DFT results

| compound | system | method | remark | result |
|---|---|---|---|---|
| interstitial O at the coincidence interface of Al-terminated θ-CuAl2(001) with O-terminated α-quartz SiO2(0001) | most stable interstitial site, one solute atom per 1.08 nm², matched at 3:5 surface cells, rotated by 15°, SiO2 strained by 3.5% and -0.4% | DFT (r2SCAN) | not checked against measurements; an idealized interface, with no sites tried inside the SiO2; the partner has distorted | E_seg relative to a bulk CuAl2 interstitial site (negative = bound) -1.08 eV |
| interstitial N solute at the symmetric tilt grain boundary of θ-CuAl2 with boundary plane (112) and tilt axis [1-10] | 1 solute atom per 0.83 nm² | DFT-PBEsol | not checked against measurements | most negative segregation energy from an interstitial site in bulk CuAl2 (negative if segregation is favoured) 0.04 eV |